DFT results

Zr3Si2As4 [Pmm2] | r²SCAN | crystal density 6.32 g/cc | formation energy with respect to competing phases 36 meV per atom | E_coh 5.09 eV/atom | electronic density of states at the Fermi level N(EF) 0.29 per eV per atom
InSn₂Sb [I4̄2d] | r2SCAN+rVV10 | crystal density 5.59 g/cc | formation energy with respect to competing phases 114 meV per atom | E_coh 3.08 eV/atom | electronic density of states at the Fermi level N(EF) 0.01 per eV per atom